According to PBEsol, SmCr2Si2 (I4/mmm) has a V/N of 16 Å^3/atom. According to LDA, CsUAuTe3 (Cmcm) ((010) in-plane biaxial strain of +1.2%) has a V/N of 33 Å^3/atom. According to PBEsol, KCaNb2O6 (Cmmm) has a formation energy of -2.8 eV per atom. According to PBEsol, TaPd7 (I4/mmm) has a density of states N(E) averaged over approximately EF ± 0.2 eV of 0.473 states/eV per atom. At the PBEsol+DMFT level, 1T-VTe2 (P-3m1) (+1.5% biaxial strain in the (0001) plane) shows a long-time d-shell moment in the paramagnet (maximum over sites) of 1.037 Bohr magnetons, a maximum instantaneous local moment of a d shell of 2.147 Bohr magnetons and a quasi-particle mass in units of the bare band mass of 2.023. At the EAM (force field) level, Pt2Ag (Cmcm) shows a relative energy vs. I4/mmm ordering of 56.76 meV/atom. At the r2SCAN-L level, Ir3NiSi2 (I-42d) (remark: doubtful: it includes the strain energy of another functional's geometry) shows a relative energy vs. P-4m2 ordering of -3.117 meV/atom. At the PBEsol level, W2Ir3Zn (P4/mmm) shows a cell length a of 2.791 Å, a c-axis length of 11.08 Å, a theoretical density of 19.43 g cm⁻³ and an average nearest-neighbour interatomic distance of 2.686 Å.